Calculated properties

HSE06 ΔSCF on r2SCAN+rVV10 geometries gives an N atom (in C3H9AlNO; bonded to 2 H and Al; accepting an H bond from O) of the adsorbed product of the step O-AlMe(OiPr)* + NH3 → O-Al(NH2)(OiPr)* + CH4 (earlier: AlMe2(OiPr) monomer binds at O-H and loses Me as CH4) on α-cristobalite SiO2(101) with 4.9 single silanols per nm² (coverage 0.61 per nm²) (remark: not checked against measurements; the product may have lower forms) a N 1s BE shift from N with 3 bonded H neighbors in NH3 vapor of -1.49 eV.
r2SCAN+rVV10 predicts that a free-standing (110) film of 5 cation layers cut from zinc blende (F-43m) ZnO (indexed on a 4.5 × 4.5 × 4.5 Å cell, bare) (remark: not checked against measurements; the k-mesh can miss a band edge) has a VBM depth below the mean vacuum level of the two faces of 6.07 eV, an E_vac − E_CBM averaged over both faces of 4.50 eV and a calculated band gap (counting any surface states) of 1.57 eV.
transition-state theory on HSE06-D3(BJ)//r2SCAN+rVV10 gives the etch step (*Si)2(*SiH)SiH + H2O(g) → (*Si)(*SiH)SiH(OH) + *SiH (H2O breaking the Si-Si back bond) on Si(100)-(2×1) surface with every surface dimer terminated by one H per atom (1.18 nm² cell) (remark: r2SCAN+rVV10 missed its lab check on barriers) a log10 of the reaction rate per free site (s⁻¹) from the gas at 1 Torr and 25 °C of -20.2, a log10 of the reaction rate per free site (s⁻¹) from the gas at 1 Torr and 250 °C of -10.5, a log10 of the reaction rate per free site (s⁻¹) from the gas at 1 Torr and 600 °C of -5.2, a log10 of the kinetic constant in s⁻¹ for the adsorbed molecule passing over the barrier at 25 °C of -14.2 and a log10 of the kinetic constant in s⁻¹ for the adsorbed molecule passing over the barrier at 250 °C of -3.5.
rev-vdW-DF2 predicts that the Ru(10-11) surface with an ethylcyclopentadienyl adlayer (0.93 nm² cell) has an electron work function at a surface coverage of 1.1 nm⁻² of 3.94 eV, a layer-averaged Bader charge of the adsorbates at a surface density of 1.1 nm⁻² of -0.52 e, an electron work function at a surface coverage of 2.2 nm⁻² of 3.72 eV, a layer-averaged Bader charge of the adsorbates at a surface density of 2.2 nm⁻² of -0.65 e, an electron work function at a surface coverage of 3.2 nm⁻² of 3.41 eV and a layer-averaged Bader charge of the adsorbates at a surface density of 3.2 nm⁻² of -0.69 e.
PBE0-D3(BJ)//ωB97X-D3(BJ) gives the gas-phase dissociative ionization e⁻ + InMe(OH) → In(OH)⁺ + CH3 + 2 e⁻ (remark: not checked against measurements) a reaction threshold energy from thermochemistry at 0 K of 9.65 eV.
r²SCAN gives an O atom (bonded to 3 In and 1 Zn; 2.75 Å from the defect) at an O vacancy holding one H (charge -1; as H on metal; the missing O was bonded to 2 In and 1 Zn; nearest metals In at 2.0 Å, In at 2.1 Å, Zn at 2.7 Å, Zn at 3.5 Å and In at 3.6 Å) in reduced-density amorphous InGaZnO4 (ρ = 5.53 g cm⁻³) (remark: such values missed their lab check; a learned potential made the glass; it may ionize in a larger cell; metals trap two of the electrons, and in HSE06 such forms are almost never as stable as charge +1) an oxygen-17 quadrupolar coupling C_Q of -2.37 MHz and an asymmetry ηQ of the quadrupole coupling tensor of 0.62.
optB88-vdW//r2SCAN+rVV10 predicts that the reaction RuO4 → RuO3* + O* at a full inhibitor layer of 1,2,4-triazole (bound by triazole → C2H2N3* + ½ H2; 5.4 per nm²) on bare Cu(111) (1.48 nm² cell) (remark: not checked against measurements; the inhibitors move aside, over an unknown barrier; the top may be a constrained point on the way into the layer) has an apparent activation energy relative to the separated reactants of -0.17 eV and a shift of the transition-state energy by the inhibitor, inhibited less uninhibited surface, each at its best site of 1.73 eV.
scalar-relativistic MP2 predicts that an isolated pair of neutral N and Ir atoms (lowest electronic state found, relative to the separate atoms) (remark: not checked against measurements; lacks spin-orbit coupling, which matters here; far from CCSD(T), as second order isn't enough) has an interaction energy at a separation of 1.3 Å of -1.737 eV, an interaction energy at a separation of 1.4 Å of -5.549 eV and an interaction energy at a separation of 1.5 Å of -7.374 eV.
HSE06 on r2SCAN geometries predicts that a Ga atom (bonded to 4 O at 1.84 to 1.90 Å) (the higher in coupling of 2 such) in amorphous In-Ga-Zn oxide (In:Ga:Zn = 3:2:1) (defect-free, quenched sample 2) (remark: such values missed their lab check; a learned potential made the glass) has a ⁷¹Ga quadrupole coupling constant (C_Q) of 24.3 MHz.
PBE0-D3(BJ)//ωB97X-D3(BJ) gives the reaction SnH3I(g) → SnH3(g) + I(g) (remark: not checked against measurements) a BDE at 0 K of 2.78 eV.
HSE gives the point defect Sb_{Si} in FeSi-type RuSi (P213) (with the pure elements as reservoirs) (remark: an unsure finite-size correction; not checked against measurements) a formation energy ΔEf with the Fermi level at the center of the bandgap of 2.31 eV, a q minimizing the formation energy E_f(q) at EF = Eg/2 above the VBM of 1 e, an E_f(q = +1, EF = E_VBM) of 1.93 eV and an E_f(q = 0, EF = E_VBM) of 2.35 eV.
HSE gives Al substituting for Ga, with H added, near the a-HfO2/a-InGa3Zn2O8 interface (3.0 Å into the amorphous InGa3Zn2O8 from interface 1) (remark: one site in one model; shallow levels aren't counted) a charge state stable throughout the band gap of amorphous InGa3Zn2O8 of 1 e.
HSE gives F-for-Te substitution in a freestanding 2H-phase MoTe2 monolayer (remark: such sites, shapes and spins missed their lab check) a nearest-neighbour F–Mo distance in charge state -1 of 2.14 Å and a q_Bader(F), charge state -1 of -0.77 e.
r²SCAN predicts that normal O site near the interface of an amorphous Al2O3 film on amorphous InGaZnO4 (1.6 Å into the amorphous InGaZnO4 from interface 2, total charge +1, reaction: O-H → H on another O, sought towards the channel's middle) (remark: one path at one site in one model; an end point may not be fully relaxed; may include a change elsewhere in the stack; the reactants have a lower arrangement; the products have a lower arrangement; not checked against measurements) has an EFS − EIS of -0.42 eV.
RPBE on r2SCAN geometries predicts that a primary knock-on carbon atom in SiC (F-43m) (bonded to 4 Si, 184-atom cell at 0 K, kicked along [1 0.08 0.09], 55° from pointing at a bonded neighbour, on a line that passes 0.5 Å from the C atom 4.3 Å ahead, one trajectory after a recoil of 22.6 eV) (remark: not checked against measurements) has a stored defect energy after relaxation of 10.98 eV.
rev-vdW-DF2//r2SCAN+rVV10 predicts that tetrakis(ethylmethylamido)hafnium adsorbed on bare (110) face of tungsten (1.13 nm² cell) (remark: this method missed its lab check on desorption; crowded by its periodic images) has an adsorption energy for molecular (undissociated) adsorption, negative if favourable of -3.23 eV.
transition-state theory on optB88-vdW//r2SCAN+rVV10 predicts that the reaction [C5H7O2]* + TiCl4 → Cl* + [C5H7O2]TiCl3 at a full inhibitor layer of acetylacetone (enol) (bound by Hacac + NH2* → C5H7O2* + NH3; 3.4 per nm²), less one molecule per cell, on a-Si3N4 with 4.3 NH2/nm² and 4.3 NH/nm² (1.16 nm² cell, gas at 10 Pa) (remark: not checked against measurements; its edge-sharing tetrahedra may be unusually reactive; one patch of a glass that a learned potential made; the slab has a lower form; with estimated vibrations) has a log10 of the first-order rate constant for reaction of the adsorbed species, in s⁻¹, at 250 °C of -12.1.
transition-state theory on r2SCAN+rVV10 predicts that trimethylaluminium adsorbed on a full inhibitor layer of (dimethylamino)trimethylsilane (bound by SiMe3(NMe2) + H* → SiC3H9* + C2H7N; 2.7 per nm²), less one molecule per cell, on amorphous Al2O3 with 7.2 OH per nm² (1.11 nm² cell) (remark: not checked against measurements; one patch of a glass that a learned potential made; the slab has a lower form; with estimated vibrations) has an activation energy for molecular desorption from the Arrhenius equation at 250 °C of 1.77 eV, a log10(A_des / s⁻¹) for molecular desorption at 250 °C of 19.0, a log10(k_des/s⁻¹) for molecular desorption at 150 °C of -2.1, a log10(k_des/s⁻¹) for molecular desorption at 250 °C of 1.9 and a log10(k_des/s⁻¹) for molecular desorption at 350 °C of 4.7.
r²SCAN predicts that an In atom (bonded to 6 O; 2.58 Å from the defect) at an O vacancy holding two H (charge +2; as one H on metal and a hydroxyl; the missing O was bonded to 3 In and 1 Zn; nearest metals In at 2.0 Å, In at 2.5 Å, In at 2.6 Å, Zn at 2.6 Å and In at 3.6 Å) in amorphous 5:1:3 indium-gallium-zinc oxide (remark: not checked against measurements; a learned potential made the glass; without the cell's charged background, about 0.2 eV higher per unit of positive charge; with the core hole its sign may differ) has an initial-state contribution to the In 1s binding energy shift from the average over In atoms in the defect-free film of -0.10 eV and an In 1s binding energy shift in the initial-state approximation, relative to the same atom without the defect of 0.32 eV.
rev-vdW-DF2 gives a vacancy of B beside a vacancy of N in free-standing monolayer h-BN (remark: an unsure charge correction; such values missed their lab check) a double acceptor level (1-/2-) above Ev of 5.49 eV and a Fermi-level position of the -1/-2 charge-state transition, with the vacuum level as zero of -0.48 eV.
rev-vdW-DF2 with HSE06 band edges gives the point defect N_{O} in beta-Ga2O3 (on the 4i site with 3 Ga neighbours at a mean 1.87 Å, with the pure elements as reservoirs) (remark: not checked against measurements) a formation energy ΔEf with the Fermi level at the center of the bandgap of 4.42 eV and a q minimizing the formation energy E_f(q) at EF = Eg/2 above the VBM of 0.00 e.
PBEsol + Landauer transport predicts that interstitial N at the (112)[1-10] symmetric tilt grain boundary in C11b MoSi2 (2.44 solute atoms per nm²) (remark: the same calculation in r2SCAN missed its lab check on pure metals' clean boundaries; may not be converged; sensitive to the cell, as the crystal has few channels) has a solute-induced increase in specific grain boundary resistance of 13.9 fΩ m², an area-specific resistance of 27.6 fΩ m², a R̄ of 79.9 % and a Landauer–Büttiker conductance per unit area of 0.02900 ×10¹⁵ S/m².
r²SCAN gives the point defect Si_{i} in zinc blende BP (neutral) a separation of silicon from its 2nd nearest neighbouring phosphorus atom of 2.33 Å, a Si–P stretching force constant for the 2nd nearest P atom of 6.5 eV/Å², a 3rd to 4th shortest Si–P interatomic distance of 2.46 Å and a Si–P stretching force constant for the 3rd to 4th nearest P atoms of 2.8 eV/Å².
ωB97M-V//ωB97X-D3(BJ) gives gaseous NbI4⁻ (triplet, anion of: niobium tetraiodide) (remark: the singlet is spin-contaminated, so the true gap is probably about twice this) a relative electronic energy of the singlet (triplet = 0) of 0.32 eV.
r2SCAN+rVV10 gives a Mo atom (in Cl2MoO2; bonded to 2 O and 2 Cl, and to 2 Ru of the surface) of reacted MoO2Cl2 (split into Cl2MoO (on Al and Ru) and O (on Al and Ru)) on clean (110)-oriented RuAl surface (coverage 1.00 per nm²) (remark: other products may be lower) a d_min(Mo–O) of 1.80 Å, a longest Mo–O bond of 2.21 Å, a d_min(Mo–Cl) of 2.29 Å, a longest Mo–Cl bond of 2.37 Å, a minimum adsorbate–substrate bond length d(Mo–Ru) of 2.36 Å and a longest Mo–Ru bond length to the surface of 2.75 Å.
B2GP-PLYP-D3(BJ)//ωB97X-D3(BJ) gives the gas-phase dissociative electron attachment e⁻ + Si(vinyl)F3 → Si(vinyl)F2⁻ + F (remark: not checked against measurements) a reaction threshold energy from thermochemistry at 0 K of 5.28 eV.
ωB97M-V//ωB97X-D3(BJ) gives the gas-phase dissociation TaCl4(OSiH3)⁻ → TaCl4 + SiH3O⁻ (remark: not checked against measurements) a dissociation energy D_0 of 3.89 eV.
rev-vdW-DF2 predicts that Al(N(CH3)2)(EtCp) adsorbed on Al/Ir-terminated IrAl(110) has a q_ads (Bader) of 0.38 e, a ΔΦ (after minus before adsorption) at one adsorbate per 1.79 nm² of -0.75 eV and a top harmonic vibrational frequency of the adsorbed species of 3060 cm⁻¹.
ωB97X-D3(BJ) predicts that the transition state of the gas-phase reaction CoCp(CO)2 + C6H5OH → Co(OC6H5)(CO)2 + CpH (singlet path; second reactant: a molecular model of a phenolic hydroxyl; surface modeled: an oxidised carbon mask, or a resist) has a Co-C distance (breaking bond) of 2.26 Å, a MBO(Co–C) for the breaking bond of 0.65, a H-O distance (breaking bond) of 1.32 Å, a MBO(H–O) for the breaking bond of 0.29, a r_Co–O (forming bond) of 1.90 Å and a MBO of the forming Co–O bond of 0.50.
HSE gives the point defect Ru_{Hf} in monoclinic HfO2 (net spin 3 μB at charge +1 and 2 μB at charge 0) a donor level (1+/0) above Ev of 1.78 eV and a donor level (1+/0) below Ec of 3.94 eV.
r²SCAN predicts that a Zn atom (neighbours O at 1.94, 1.98 and 2.04 Å; H at 1.72 Å; nearest metal Zn at 2.60 Å; 1.72 Å from the defect) at interstitial H (charge -1; as H on metal; nearest metals Zn at 1.7 Å, Zn at 1.8 Å, Zn at 2.5 Å, Zn at 2.6 Å and Zn at 3.0 Å) in non-crystalline In-Zn oxide of metal composition In:Zn = 1:3 (remark: such values missed their lab check; a learned potential made the glass; usually not the lowest form at this charge; includes a lasting rearrangement of the glass) has a C_Q(⁶⁷Zn) of -14.9 MHz and an asymmetry ηQ of the quadrupole coupling tensor of 0.80.
ωB97M-V/SMD//B3LYP-D4 with 12 explicit outer waters gives the acid ionization [Cu(C2H4NO2)(H2O)](aq) ⇌ H⁺(aq) + [Cu(C2H4NO2)(OH)]⁻(aq) (ligand, in any protonation state: glycinate) (remark: this method missed its lab check; the method's mean absolute error on like measurements is 1.6 log units) an ionisation constant pKa at 25 °C of 9.0 and a standard reaction Gibbs energy at 25 °C of 51.4 kJ/mol.